Computed values

amorphous-phase Ga<sub>2</sub>O<sub>3</sub>, Ga atom (bonded to 5 O at 1.84 to 2.15 Å), defect-free, quenched sample 6 / r2SCAN with semicore states (remark: such values missed their lab check; a learned potential made the glass) / quadrupole coupling C_Q of ⁷¹Ga: -22.8 MHz